- Br|Si1Ge3Si1|Br at +2% strain with 20×10¹² electrons per cm²: VASP (PBE, rigid bands) bandgap Stark shift -35 meV, gate bias voltage 1.49 V, capacitive equivalent oxide thickness (CET) 1.61 nm
- CH3|Si4|CH3 at −2% strain with 5×10¹² holes per cm²: VASP (PBE, rigid bands) bandgap Stark shift -34 meV, gate bias voltage 0.597 V, capacitive equivalent oxide thickness (CET) 1.84 nm
- H|Ge1Si1|Cl at −1.5% strain with 16.5×10¹² holes per cm²: VASP (PBE, rigid bands) bandgap Stark shift 45 meV
- H|Ge1Si1|CN at −0.5% strain with 6×10¹² holes per cm²: our DFT code (LDA, rigid bands) bandgap Stark shift 3 meV
- Cl|Si3|CN at −2% strain with 6×10¹² electrons per cm²: our DFT code (LDA, charged gate) bandgap Stark shift 4 meV
- H|Si2|F at +0.5% strain with 7×10¹² holes per cm²: VASP (PBE, rigid bands) bandgap Stark shift -31 meV, gate bias voltage -0.671 V, capacitive equivalent oxide thickness (CET) 1.75 nm
- Br/Si₃/H slab under 2.5% compressive strain at an electron density of 2.2×10¹³ cm⁻²: VASP (PBE, rigid bands) bandgap Stark shift 28 meV, gate bias voltage 1.82 V, capacitive equivalent oxide thickness (CET) 1.43 nm
- H|Si1Ge2Si1|CH3 at −3% strain with 16.5×10¹² holes per cm²: DFT-r2SCAN bandgap Stark shift -34 meV